First-principles data

At the r2SCAN+SOC level, WTaRh6 (P-6m2) shows a heat of formation of -0.45 eV atom⁻¹. At the DD-RSH-CAM level, Ba2BiSbO2Te3 (Cm) shows a calculated band gap of 1.36 eV. According to PET-MAD-S 1.6 (machine-learned potential), In4GaSb5 (I-4) has a c44 of 29.61 GPa, a VRH Poisson's ratio of 0.284, a Vickers hardness HV from an empirical formula of 3.347 GPa, a polycrystalline longitudinal elastic wave velocity vl of 3.617 km s⁻¹, an aggregate shear-wave velocity VS of 1.988 km s⁻¹ and an elastic-constant Debye temperature TD of 204.3 K. According to HSE03, V8NiPd (Cmmm) has a volume per atom of 13.0 A^3/atom.